Computed values

lithium boron nitride in C2/m, No. 12 by r²SCANh => calculated band gap 4.32 eV
In3GaS4 in P-6m2 by DD-r²SCANH with spin-orbit coupling => calculated band gap 2.27 eV
potassium triiodide in P-1, No. 2 by DFT (PBE) => formation energy per atom -0.76 eV per atom; vs measured: KI3 (phase not stated): formation enthalpy -76.6 kcal/mol (298 K)
LiMn2Ge in P4/mmm, No. 123 by r2SCAN meta-GGA => magnetic moment per atom 0.00 μB/atom
CeCoCu in Pnma, No. 62 by r2SCAN meta-GGA => volume per atom 17.1 Å^3/atom
LiCuNbBr7 in C2/m, No. 12 by r²SCAN+rVV10 => density ρ 4.45 g/cc, energy relative to the most stable decomposition products 10 meV atom⁻¹, crystal binding energy relative to isolated atoms 3.30 eV per atom
ε-molybdenum trioxide by r²SCAN+U => magnetic moment per atom 0.00 μB/atom
hexagonal GST in P-3m1, No. 164 by r²SCAN+D4 => density ρ 6.17 g/cc, energy relative to the most stable decomposition products 30 meV atom⁻¹, Fermi-level density of states 0.05 per eV per atom; vs measured: density 6.35 g/cm³ (trigonal, single crystal, X-ray density)
BaCr2Cl6 in Cmcm, No. 63 by DFT (PBE) => formation energy per atom -1.49 eV per atom
Na9W2N7 in R3, No. 146 by r2SCAN meta-GGA => calculated band gap 1.39 eV
NaBeP in P63/mmc, No. 194 by HSE06 hybrid DFT => calculated lowest direct bandgap 2.62 eV
BaBeP2O7 in C2, No. 5 by DD-RSH-CAM with spin-orbit coupling => calculated band gap 10.14 eV